formula  case  method  remark  energy of the transition state with respect to the separated reactants [eV]
methylated amorphous SiO2 (a model of SiOCH), with 2.8 Si-CH3 and 1.4 OH per nm²  reaction OH* + AcOH → OAc* + H2O (AcOH = acetic acid), 1.45 nm² cell  optB88-vdW//r2SCAN+rVV10  r2SCAN+rVV10 missed its lab check on barriers; one patch of a glass that a learned potential made; the slab may have a lower form  -0.04